Ru self-diffusion along the coincidence interface of Ru(0001) with Ta-terminated WC-type TaN(0001), commensurate 16:13 interface supercell, rotated 13.9°, TaN strained 2.2%/2.2%; RPBE (remark: the same calculation in r2SCAN missed its lab check; an idealized interface); activation energy including any defect formation (along [2-1-10]) 3.49 eV; activation energy including any defect formation (along [01-10]) 3.49 eV; activation energy in the easiest direction minus the bulk's -1.42 eV
gold grain-boundary diffusion along the CSL Σ5 (210)[001] symmetric tilt boundary in face-centred cubic copper; RPBE (remark: the same calculation in r2SCAN missed its lab check); activation energy including any defect formation (along [001]) 1.06 eV; activation energy including any defect formation (along [1-20]) 1.06 eV; activation energy in the easiest direction minus the bulk's -0.51 eV; activation energy in the easiest direction minus the bulk's, plus the segregation energy -0.97 eV
self-diffusion within the plane of the (20-21)[1-210] symmetric tilt grain boundary of Ru (hcp); RPBE (remark: the same calculation in r2SCAN missed its lab check); activation energy including any defect formation (along [1-210]) 2.77 eV; activation energy including any defect formation (along [10-1-4]) 3.95 eV
Ir self-diffusion along the Σ5 (001) twist grain boundary in fcc Ir; DFT (PBEsol) (remark: the same calculation in r2SCAN missed its lab check); activation energy including any defect formation (along [310]) 2.40 eV; activation energy including any defect formation (along [-130]) 2.40 eV
Al self-diffusion along the Σ3 (112)[1-10] symmetric tilt grain boundary in fcc Al; RPBE (remark: the same calculation in r2SCAN missed its lab check); activation energy including any defect formation (along [1-10]) 0.83 eV; activation energy including any defect formation (along [11-1]) 0.95 eV; activation energy in the easiest direction minus the bulk's -0.41 eV
O diffusion along the Σ9 (114)[1-10] symmetric tilt grain boundary in bcc Mo; DFT (PBEsol) (remark: the same calculation in r2SCAN missed its lab check); activation energy including any defect formation (along [1-10]) 0.85 eV; activation energy including any defect formation (along [22-1]) 2.44 eV
Rh self-diffusion along the coincidence interface of Rh(111) with Ti(0001), matched at 16:13 surface cells, rotated by 13.9°, Ti strained by 1.6% and 1.6%; RPBE (remark: the same calculation in r2SCAN missed its lab check; an idealized interface; metastable, as the host can rebuild around the defect; a lower path may exist); activation energy including any defect formation (along [-101]) 2.88 eV; activation energy including any defect formation (along [1-21]) 2.88 eV
Cu self-diffusion along the coincidence interface of Cu(001) with TiN(001), commensurate 13:9 interface supercell, rotated 33.7°, TiN strained 1.5%/1.5%; RPBE (remark: the same calculation in r2SCAN missed its lab check; an idealized interface); activation energy including any defect formation (along [110]) 0.74 eV; activation energy including any defect formation (along [-110]) 0.74 eV; activation energy in the easiest direction minus the bulk's -0.96 eV